Simulation summary

## CaHOAt(010) (C2/m, no. 12), 6.2 Å film
TM results
ionization energy: 5.47 eV

## VCsCl₆(110) (F-43m, no. 216), 10.6 Å film
BEEF-vdW results
ionization energy: 7.37 eV

## Sn₂SrSe₃, (010) surface slab, about 11 Å thick (on the ordered crystal's own axes), with S for the outermost Se
HSE results
ionization energy: 4.53 eV

## BeRb₄P₂, (11-20) surface slab, about 9 Å thick (on the ordered crystal's own axes), with Cd for the outermost Be
HSEsol results
ionization energy: 2.94 eV

## Ga3BN3P (P3m1), (11-20) surface, 7.9 Å film
HSE results
ionization energy: 5.47 eV

## AlIn₂NP₂(010) (Imm2, no. 44), 9.8 Å film
HLE16 results
ionization energy: 5.74 eV

## Sb₃AsSe₆ (P2₁/m, no. 11), atomically thin sheet, 1 layer
rVV10 results
ionization energy: 5.14 eV

## InCuSTe(010) (Cc, no. 9), 12.4 Å film
r²SCAN+rVV10 results
ionization energy: 5.03 eV

## Mg2HgZnS4 (I-42m), (100) surface, 8.5 Å film
GGA-PBEsol results
ionization energy: 5.74 eV

## HgCd₂Te₃(010) (Cmc2₁, no. 36), 11.9 Å film
rev-vdW-DF2 results
ionization energy: 5.17 eV

## CaC₄O₄(110) (I4₁/amd, no. 141), 7.3 Å film
rVV10 results
ionization energy: 6.98 eV

## Cs₃H₂F(110) (I4/mmm, no. 139), 6.1 Å film
WC results
ionization energy: 2.78 eV

## Tl₅Cl₃Br₂(010) (C2/m, no. 12), 4.4 Å film
GGA-PBEsol results
ionization energy: 5.55 eV

## Y2O3, (001) film, about 13 Å thick
GGA-PBEsol results
ionization energy: 4.05 eV

## Sn₂Ti₂ZrSe₁₀, atomically thin sheet
N12 results
ionization energy: 5.35 eV

## BeH2 (I-42d), (110) surface, 5.6 Å film
r²SCAN results
ionization energy: 7.79 eV